{"formula": "orthorhombic Fe₃V₂O₈", "sg": "Cmc2₁, orthorhombic", "xc": "r2SCAN+U", "largest local moment [μB]": 3.92, "magnetic polarization J [T]": 0.50, "ferromagnetic stabilization energy relative to the lowest competing magnetic order [meV per magnetic atom]": -82.1}
{"formula": "vanadium(IV) oxide(M2)", "sg": "C2/m, monoclinic", "xc": "r2SCAN+U", "remark": "the magnetic order is undecided", "largest local moment [μB]": 0.85, "magnetic polarization J [T]": 0.39, "ferromagnetic stabilization energy relative to the lowest competing magnetic order [meV per magnetic atom]": 0.0}
{"formula": "trigonal Fe₃SbO₆", "sg": "P3̄, trigonal", "xc": "r2SCAN+U+rVV10", "largest local moment [μB]": 3.70, "magnetic polarization J [T]": 0.00, "ferromagnetic stabilization energy relative to the lowest competing magnetic order [meV per magnetic atom]": -137}
{"formula": "monoclinic CoTiMoS₆", "sg": "Pm, monoclinic", "xc": "r2SCAN+rVV10", "largest local moment [μB]": 1.13, "spin polarization ratio at the Fermi energy (absolute value) [%]": 50}
{"formula": "Cd2Zn5Fe2S10", "sg": "P-4", "xc": "r2SCAN+rVV10", "largest local moment [μB]": 3.50, "magnetic polarization J [T]": 0.00, "ferromagnetic stabilization energy relative to the lowest competing magnetic order [meV per magnetic atom]": -391}
{"formula": "Fe3Sb2", "sg": "P-6m2", "xc": "r2SCAN+rVV10", "largest local moment [μB]": 2.81, "magnetic polarization J [T]": 1.05, "spin polarization ratio at the Fermi energy (absolute value) [%]": 40, "ferromagnetic stabilization energy relative to the lowest competing magnetic order [meV per magnetic atom]": 22}
{"formula": "Ni2Au2Se5", "sg": "P21/c", "xc": "r2SCAN+rVV10", "remark": "the magnetic order is undecided", "largest local moment [μB]": 0.71, "magnetic polarization J [T]": 0.02, "spin polarization ratio at the Fermi energy (absolute value) [%]": 30}
{"formula": "monoclinic Y₂IrO₅", "sg": "P2₁/c, monoclinic", "xc": "DFT-r2SCAN", "largest local moment [μB]": 0.52, "magnetic polarization J [T]": 0.00, "ferromagnetic stabilization energy relative to the lowest competing magnetic order [meV per magnetic atom]": -7}